DFT results

- trigonal Zr<sub>2</sub>CN(10-10) surface (P-3m1), film thickness 11.2 Å: DFT (PBE) mean nearest-neighbour distance 2.271 angstrom, film thickness (nucleus to nucleus) 9.815 angstrom, min. internuclear distance 2.206 angstrom
- tetragonal HfSnSi<sub>2</sub>O<sub>8</sub> (I-4m2), neutral missing Si atom (site 2 of 2), 36-atom simulation cell, with respect to the elemental phases: DFT (PBE) defect formation energy 13.85 eV
- rhombohedral Hf<sub>3</sub>Zr<sub>2</sub>C<sub>2</sub>N<sub>3</sub> (R3m), Zr-site Ta (next to 6 N), 16.7% Ta substitution: WC D(E) averaged from about 0.4 eV below to about 0.4 eV above E<sub>F</sub> 0.232 states/eV per atom
- chalcopyrite silver thioaluminate, neutral Ag antisite on the Al site, 32-atom host supercell: DFT (PBE) (remark: doubtful) cell spin magnetic moment 0.248 μ_B, largest single-site spin moment (m<sub>max</sub>) 0.018 μ_B
- rhombohedral ordered Mg<sub>0.5</sub>Zn<sub>0.5</sub>Te(11-20) surface (R3m), film thickness 6.6 Å: HSE06@PBE EA 3.27 eV
- titanium(IV) oxide(B), (100) facet, film thickness 11.5 Å: MACE-MPA-0 (machine-learned potential) surface energy 0.66 J m⁻²; vs measured: TiO2 (rutile, P42/mnm): mean surface energy 2.2 J/m² (surface enthalpy)
- TiVGe2 (Imm2), (100) surface, 8.0 Å film: DFT (PBE) D(E) averaged from about 0.2 eV below to about 0.2 eV above E<sub>F</sub> 0.814 states/eV per atom
- YIrCoSi2 (I-4m2), (100) surface, 4.0 Å film: DFT (PBE) mean nearest-neighbour distance 2.367 angstrom, film thickness (nucleus to nucleus) 3.176 angstrom, min. internuclear distance 2.299 angstrom